| Compound | Symmetry | Method | Distance to the next valence band [eV] |
|---|---|---|---|
| CsBa2SnS4Cl | I4/mcm | r2SCAN+rVV10 | 0.00 |